Compound, System, Method, Remark, Result
Al_Si near the SiO2/Al0.25Ga0.75N polar-face interfaces, "amorphous SiO2 on Al0.25Ga0.75N(000-1) (N face), interface no. 2, 1.9 Å from the interface into the SiO2, nearest neighbours 1 N + 3 O", HISS, one site in one model; includes a wider rearrangement of the stack; involves a charge at which the stack's own anions bond to each other; the same calculation in HSE06 missed its lab check, Fermi level position above the Al0.25Ga0.75N VBM where the stable charge state changes between +1 and 0 1.22 eV
amorphous In-Ga-Zn oxide (In:Ga:Zn = 1:3:6), "Ga atom (bonded to 4 O; 3.61 Å from the defect) at an O vacancy with one H 3.7 Å away (charge -1; as H on metal; the missing O was bonded to 1 Ga and 3 Zn; the metals nearest to the vacant site are Ga at 1.3 Å, Ga at 1.7 Å, Zn at 2.3 Å, Zn at 3.3 Å and Zn at 3.4 Å)", LAK on r2SCAN geometries, "such values missed their lab check; a learned potential made the glass; metals trap two of the electrons, and in HSE06 such forms are almost never as stable as charge +1", gallium-71 quadrupolar coupling C_Q 12.4 MHz
stepped Nb(110) surface with a single Ni adatom at a close-packed step, -, transition-state theory on RPBE with PBEsol's prefactor, the same calculation in r2SCAN+rVV10 missed its lab check on barriers; the slab's magnetism may be an artefact, hop frequency per pathway along the bottom of the step at 25 °C 480000 s⁻¹; hop frequency per pathway along the bottom of the step at 100 °C 1.1e+07 s⁻¹; hop frequency per pathway along the bottom of the step at 250 °C 3.9e+08 s⁻¹; hop frequency per pathway along the bottom of the step at 400 °C 2.8e+09 s⁻¹
an As vacancy with added F near the interface of Al2O3 on In-terminated InAs(001), "2.0 Å into the InAs from interface 1, the upper cation-terminated (001) face of InAs against Al2O3", r2SCAN meta-GGA, one site in one model; a nearby site is lower; a lower state of another sort isn't counted; includes a wider rearrangement of the stack; the defect moves or rebonds away from this site; its depth differs with its charge; not checked against measurements, "passivation energy ΔE_pass w.r.t. molecular F2 at E_F − E_VBM = E_g/2 in InAs (< 0 if exothermic) -3.60 eV; passivation energy ΔE_pass with HF as precursor and 1/2 H2 as by-product (negative = exothermic), E_F at midgap of InAs -0.79 eV"
interstitial fluorine in amorphous indium gallium zinc oxide (In:Ga:Zn = 1:2:1), mean of the values at the individual sites, HSE06 (relaxed in HSE06), a learned potential made the glass; not checked against measurements; a lower hop is often missed; one hop doesn't show how mobile it is, minimum E_a for a single F hop (q = -1) 0.92 eV
gaseous Nb(vinyl)Cl4, name: tetrachloro(vinyl)niobium, binary-encounter-Bethe (BEB) theory on G0W0 levels//ωB97X-D3(BJ), not checked against measurements, "electron-impact ionization rate constant (Maxwellian EEDF, T_e = 2 eV) 4.7e-16 m³/s; electron-impact ionization rate constant (Maxwellian EEDF, T_e = 3 eV) 4.5e-15 m³/s; electron-impact ionization rate constant (Maxwellian EEDF, T_e = 5 eV) 3.2e-14 m³/s; electron-impact ionization rate constant (Maxwellian EEDF, T_e = 10 eV) 1.7e-13 m³/s"
the reaction HCOO* → HCO* + O* on Pt(111), -, rev-vdW-DF2, -, r(C···O) of the scissile bond in the transition structure 2.00 angstrom; magnitude of the TS imaginary frequency with the slab atoms held fixed 216 cm-1; net charge on the adsorbate at the saddle point (Bader partitioning) -0.70 e; zero-point energy contribution to the forward activation barrier -0.08 eV
amorphous indium gallium oxide with an atomic In:Ga ratio of 1:5, "Ga atom (bonded to 4 O; 2.06 Å from the defect) at an O vacancy holding one H (charge +1; as H on metal; the missing O was bonded to 1 In and 2 Ga; nearest metals Ga at 1.9 Å, Ga at 2.1 Å, In at 2.2 Å, Ga at 3.6 Å and Ga at 3.6 Å)", r2SCAN meta-GGA, "not checked against measurements; a learned potential made the glass; without the cell's charged background, about 0.2 eV higher per unit of positive charge; with the core hole its sign may differ", initial-state ΔBE(Ga 1s) vs. the Ga mean in the defect-free film 0.54 eV; change in the atom's initial-state Ga 1s binding energy on introducing the defect 0.65 eV